First-principles data

Formula	Case	Functional	Remark	min. Hf-O bond distance [Å]	Hf-O bond length (max) [Å]	r(Hf_surf–O_ads) [Å]	r(Hf_surf–F_ads) [Å]
bare monoclinic-phase HfO2 (001) substrate	surface Hf atom (bonded to 4 O, and to O and F of the adsorbate; 0.8 Å below the adsorbate-free surface's top heavy atom) beside intact adsorbed hexafluoroacetylacetone (enol), θ = 0.95 nm⁻²	r2SCAN+rVV10	the surface is metastable, as it has a lower form; at best metastable, as a reacted form is lower; a bond of the surface opens	1.91	2.16	2.21	2.37